Computed values

Task: estimate the DFT-r2SCAN result for Ni10SiGe [P-1].
Answer: calculated electronic band gap 0.00 eV

Q: What does DFT-PBEsol give for a substitutional sodium impurity at the indium site in rock-salt indium nitride [Fm-3m, cubic] (1 in 16)?
A: The DOS within ~0.4 eV of EF is 0.408 states/eV per atom.

Task: estimate the DSH result for Ag4CuAuV2Te8 [I-4m2, tetragonal].
Answer: median of the optical transition energies 4.580 eV

Q: What does PBEsol+DMFT give for a (11-20)-oriented ordered Zr0.5Ti0.5As surface [R3m, rhombohedral] (3.7 Å film)?
A: The maximum long-time d-shell magnetic moment in the paramagnetic phase is 0.593 μB, the largest instantaneous d-electron local moment is 1.675 μB and the mass enhancement m*/m is 1.528.

Task: estimate the v2-sregTM result for LaFe [P6_3/mmc, hexagonal].
Answer: DOS within ~0.4 eV of EF 1.017 states/eV per atom, spin polarization near the Fermi level -6.87 % and largest on-site spin moment 1.263 μB

Task: estimate the DFT (LDA) result for a substitutional iron impurity at the platinum site in Ca2Pt3Sn [R-3m, rhombohedral] (1 in 12) (remark: doubtful: it includes the strain energy of another functional's geometry).
Answer: substitutional energy 1.74 eV

Q: What does DFT-HSE06 give for a (1 0 0)-oriented YSc2N3 surface [P2_1/m, monoclinic] (16.9 Å film)?
A: The calculated electronic band gap is 0.91 eV.

Task: estimate the PBEsol+DMFT result for a neutral Se-on-Cr antisite in Cr4GeSe8 [F-43m] (26-atom cell).
Answer: maximum long-time d-shell magnetic moment in the paramagnetic phase 3.191 μB and largest instantaneous d-electron local moment 3.419 μB

Q: What does DFT-HSE06 give for a (0 1 0)-oriented double perovskite MgLa2ZrO6 surface (11.5 Å film)?
A: The EA is 1.71 eV.

Q: What does DFT-r2SCAN give for B20 osmium monosilicide?
A: The median of the optical transition energies is 3.418 eV.

Q: What does SOGGA give for a (0001)-oriented film of Pd3Cu (about 9 Å thick, with Mn for the outermost Cu)?
A: The net magnetic moment μ is 0.65 μ_B/atom.

Task: estimate the DFT-r2SCAN result for a substitutional indium impurity at the tin site in Zr5ZnSn3 [P6_3/mcm, hexagonal] (1 in 12).
Answer: substitutional energy 0.74 eV

Task: estimate the r2SCAN+SOC result for neutral carbon in an interstitial position in LaRhPdSbAs [P4/nmm, tetragonal] (30-atom cell).
Answer: DOS within ~0.4 eV of EF 0.423 states/eV per atom

Task: estimate the HISS result for a (11-20)-oriented CrTi2MoN4 surface [P3m1, trigonal] (4.2 Å film) (remark: doubtful: this k-mesh is coarse for a metal).
Answer: work function 3.73 eV

Q: What does DFT-PBEsol give for a neutral vacancy on the mercury sublattice (site 2 of 2) in CdHg2Zn3Te6 [Cm, monoclinic] (36-atom cell, from the pure elements)?
A: The E_form is 1.71 eV.

Task: estimate the DFT-r2SCAN result for a substitutional cobalt impurity at the iridium site in SrIrNi [Imma, orthorhombic] (1 in 12).
Answer: cell parameter a 5.269 angstrom, unit-cell edge length b 5.382 angstrom, unit-cell parameter c 7.535 angstrom, mean dopant-site bond length (CN = 6) 2.656 angstrom and lattice volume change on a per-atom basis 0.018 %

Q: What does WC give for AlVO3 [C2/m, monoclinic]?
A: The largest on-site spin moment is 1.626 μB.

Q: What does MACE-MPA-0+D3(BJ) (machine-learned potential) give for a sheet of Sn3PtS8 [R-3m] (2 layers)?
A: The cleaving energy is 0.40 J/m^2.

Task: estimate the r2SCAN+rVV10 result for a neutral vacancy on the iron sublattice in FeCo2Pt [P4/mmm, tetragonal] (32-atom cell).
Answer: DOS within ~0.4 eV of EF 0.733 states/eV per atom, spin polarization near the Fermi level -65.86 %, net μ_spin per cell 54.9 μB and largest on-site spin moment 3.215 μB

Task: estimate the optB86b-vdW result for a substitutional sodium impurity at the lithium site (site 1 of 2) in Li2BeSiTe4 [I-4, tetragonal] (1 in 8) (remark: doubtful: it includes the strain energy of another functional's geometry).
Answer: substitutional energy 0.49 eV

Q: What does DFT-PBEsol give for Bi substituting for Ta in Ta2N [P-31m] (1 in 18)?
A: The substitutional energy is 5.11 eV.

Task: estimate the r2SCAN+D4 result for a substitutional arsenic impurity at the tellurium site (site 1 of 2) in ordered CdSe0.6Te0.4 [Cm, monoclinic] (1 in 6).
Answer: substitutional energy 1.49 eV

Task: estimate the mBEEF result for Sc2Cu4Al5Ga [Cmmm].
Answer: DOS within ~0.4 eV of EF 0.289 states/eV per atom

Q: What does HSE03 give for Ga6N5As [Cm, monoclinic]?
A: The DOS within ~0.4 eV of EF is 0.028 states/eV per atom.